GdNiAl4 in Cmcm; r2SCAN meta-GGA; per-atom electron population of the occupied Al(3p) states 2.1; barycentre of the filled part of the Al 3p band referenced to the Fermi energy -3.45 eV
V4SbSe8 in I-4m2; r2SCAN meta-GGA; Fermi-level density of states 0.27 per eV per atom
BaAlGe in P63/mmc; r2SCAN meta-GGA; shear modulus 37.9 GPa; elastic modulus 90.2 GPa; Poisson ratio 0.19; ρ 4.61 g/cc; bulk modulus 47.2 GPa; Ranganathan–Ostoja-Starzewski anisotropy index 0.12
Na3PtGa3O8 in R-3m; r2SCAN meta-GGA; convex hull distance ΔE_hull 0.0 meV/atom; cohesion energy 4.48 eV/atom; ρ 5.99 g/cc; formation energy per atom including spin-orbit coupling -1.806 eV/atom
HgPuRuO6 in C2/c; r²SCAN+U; per-atom electron population of the occupied Ru(4d) states 5.6; band center ε_4d − E_VBM of occupied Ru states -4.23 eV; per-atom electron population of the occupied O(2p) states 4.7; band center ε_2p − E_VBM of occupied O states -3.23 eV
C18H42B20 in P-1; r²SCAN+rVV10; effective mass of holes in the [011] direction 1.2 m₀
ScCo5P2 in Immm; r2SCAN meta-GGA; bare plasma frequency ωpl 2.27 eV; r.m.s. Fermi speed 2.02 ×10⁵ m/s; ρ0 × λ 21.9 ×10⁻¹⁶ Ω m²; smallest principal plasma frequency 1.92 eV; largest intraband plasma frequency 2.67 eV; product of bulk resistivity and mean free path (ρ0λ) along the optimal axis 18.1 ×10⁻¹⁶ Ω m²
La2Pd4AgAs3 in P-4m2; r2SCAN meta-GGA; average interband ε₂ between 800 and 2500 nm 25